{"formula": "α-MoO3", "sg": "Pnma", "case": "sheet, 1 layer", "xc": "vdW-DF-cx", "hole effective mass (harmonic mean over directions) [mₑ]": 1.192}
{"formula": "ordered AlP0.8As0.2", "sg": "Imm2, No. 44", "xc": "vdW-DF-cx", "hole effective mass (harmonic mean over directions) [mₑ]": 0.450}
{"formula": "ordered Sc0.5In0.5N", "sg": "C2/m, No. 12", "xc": "DFT (LDA)", "hole effective mass (harmonic mean over directions) [mₑ]": 0.709, "GH [GPa]": 119.7, "VRH Young's modulus [GPa]": 301.5}
{"formula": "Pb2LaPO6", "sg": "Fm-3m", "xc": "RPBE", "remark": "doubtful", "hole effective mass (harmonic mean over directions) [mₑ]": 0.771}
{"formula": "BiSbSeTe2", "sg": "R3m", "xc": "r2SCAN+rVV10", "hole effective mass (harmonic mean over directions) [mₑ]": 0.068}
{"formula": "ordered Sc0.5In0.25Al0.25N", "sg": "P3m1, No. 156", "xc": "DFT-PBE", "hole effective mass (harmonic mean over directions) [mₑ]": 0.602}
{"formula": "ordered Mg0.75Cd0.25O", "sg": "P3m1, No. 156", "xc": "DFT-PBEsol", "hole effective mass (harmonic mean over directions) [mₑ]": 1.147, "GH [GPa]": 35.83, "VRH Young's modulus [GPa]": 97.34, "maximum zone-centre phonon frequency ω_max of the modelled cell [cm⁻¹]": 627.1, "Hill-averaged Poisson ratio": 0.358, "polycrystalline longitudinal elastic wave velocity vl [km/s]": 6.366}
{"formula": "ordered In0.5Al0.25Ga1.25O3", "sg": "P1, No. 1", "xc": "DFT-PBEsol", "remark": "doubtful", "hole effective mass (harmonic mean over directions) [mₑ]": 3.463}
{"formula": "Na2SO4 (V)", "xc": "DFT-PBE", "remark": "doubtful", "hole effective mass (harmonic mean over directions) [mₑ]": 4.907}
{"formula": "In2ScAlN4", "sg": "P2/m", "xc": "DFT-PBE", "hole effective mass (harmonic mean over directions) [mₑ]": 0.464, "GH [GPa]": 106.3, "VRH Young's modulus [GPa]": 268.0, "maximum zone-centre phonon frequency ω_max of the modelled cell [cm⁻¹]": 617.4, "Hill-averaged Poisson ratio": 0.260, "polycrystalline longitudinal elastic wave velocity vl [km/s]": 7.146}
{"formula": "ordered In0.75Al0.125Ga0.125P", "sg": "Pm, No. 6", "xc": "PBE+D4", "hole effective mass (harmonic mean over directions) [mₑ]": 0.169}
{"formula": "Sb2SSeTe", "sg": "R3m, No. 160", "xc": "r2SCAN+rVV10", "hole effective mass (harmonic mean over directions) [mₑ]": 0.175}